Calculated properties

melt-quenched amorphous 50.7SnO2–24.6Ga2O3–24.6In2O3 (mol%) by r2SCAN with HSE06's shift (remark: a learned potential made the glass) → refractive index at 633 nm 2.045
melt-quenched amorphous 89SiO2–11CaO (mol%) by r2SCAN with HSE06's shift (remark: a learned potential made the glass) → theoretical Tauc gap 7.15 eV, refractive index at 633 nm 1.513
melt-quenched amorphous Al0.5Y0.5O0.93N0.38 by r2SCAN+rVV10 (remark: a learned potential made the glass) → density 4.192 g/cm³, Young's modulus 117 GPa, mean coordination of the cations 4.98, mean bond length 2.120 Å, formation energy -2.90 eV/atom
melt-quenched amorphous Si74H17O9 (density 2.054 g/cm³) by r2SCAN+rVV10 (remark: a learned potential made the glass) → Young's modulus 84.6 GPa, mean bond length 2.284 Å, formation energy -0.149 eV/atom, pressure -1.1 GPa
melt-quenched amorphous Ge35Se65 by r2SCAN with HSE06's shift (remark: a learned potential made the glass) → refractive index at 1550 nm 2.540
melt-quenched amorphous 17La2O3–29.2PbO–53.8TeO2 (mol%) by r2SCAN+rVV10 (remark: a learned potential made the glass) → density 6.140 g/cm³, Young's modulus 36.7 GPa, mean coordination of the cations 5.15, mean bond length 2.310 Å, formation energy -1.93 eV/atom
amorphous Ta39La35Si26 oxide by r2SCAN with HSE06's shift (remark: a learned potential made the glass) → theoretical Tauc gap 5.16 eV, refractive index at 633 nm 1.920
melt-quenched amorphous 37.9In2O3–33.1ZnO–29ZrO2 (mol%) by r2SCAN meta-GGA (remark: a learned potential made the glass) → static dielectric constant 17.9
melt-quenched amorphous 22.7In2O3–31.9GeO2–24.5SnO2–20.9ZnO (mol%) by r2SCAN+rVV10 (remark: a learned potential made the glass) → density 5.930 g/cm³, Young's modulus 98.1 GPa, mean coordination of the cations 5.15, mean bond length 2.031 Å, formation energy -1.75 eV/atom
melt-quenched amorphous 58.1CaO–16.3Al2O3–25.6SiO2 (mol%) by r2SCAN meta-GGA (remark: a learned potential made the glass) → static dielectric constant 9.61
melt-quenched amorphous Ge24Se76 by r2SCAN with HSE06's shift (remark: a learned potential made the glass) → refractive index at 1550 nm 2.428
melt-quenched amorphous Si13As8S79 by HSE06 hybrid DFT (remark: a learned potential made the glass) → theoretical gap without tail states 3.37 eV
melt-quenched amorphous Si0.51Y0.19Mg0.18Ba0.12O1.207N0.265 by r2SCAN with HSE06's shift (remark: a learned potential made the glass) → theoretical Tauc gap 5.00 eV, refractive index at 633 nm 1.780
melt-quenched amorphous Si35In12Te53 by r2SCAN meta-GGA (remark: a learned potential made the glass) → static dielectric constant 13.1
melt-quenched amorphous C61Si26N13 (density 2.732 g/cm³) by r2SCAN+rVV10 (remark: a learned potential made the glass) → Young's modulus 271 GPa, mean coordination 3.44, mean bond length 1.680 Å, formation energy 0.168 eV/atom, pressure 1.5 GPa
a-Ni79Si21 by r2SCAN meta-GGA (remark: a learned potential made the glass) → density 8.056 g/cm³, mean coordination 12.1, mean bond length 2.464 Å, formation energy -0.250 eV/atom
amorphous C43H32Si15B10 at 2.327 g/cm³ by r2SCAN+rVV10 (remark: a learned potential made the glass) → Young's modulus 195 GPa, mean bond length 1.733 Å, formation energy 0.145 eV/atom, pressure 7.1 GPa
melt-quenched amorphous N37Si30H27O6 (density 2.627 g/cm³) by r2SCAN meta-GGA (remark: a learned potential made the glass) → static dielectric constant 6.78
melt-quenched amorphous 62Al2O3–38Lu2O3 (mol%) by r2SCAN meta-GGA (remark: a learned potential made the glass) → static dielectric constant 11.0
melt-quenched amorphous Si0.42Al0.23Zr0.23B0.12O0.838N0.658 by r2SCAN meta-GGA (remark: a learned potential made the glass) → static dielectric constant 10.7
amorphous In82Ga10Ge8 oxide by r2SCAN meta-GGA (remark: a learned potential made the glass) → static dielectric constant 15.5
melt-quenched amorphous Sb21Ge7Te72 by r2SCAN with HSE06's shift (remark: a learned potential made the glass; this method failed a lab check: Tauc gap, between like materials) → theoretical Tauc gap 0.405 eV
melt-quenched amorphous 34.2Al2O3–65.8SiO2 (mol%) by r2SCAN meta-GGA (remark: a learned potential made the glass) → formation energy -3.004 eV/atom
amorphous Nb75Ge25 oxide by r2SCAN with HSE06's shift (remark: a learned potential made the glass) → theoretical Tauc gap 4.34 eV, refractive index at 633 nm 1.984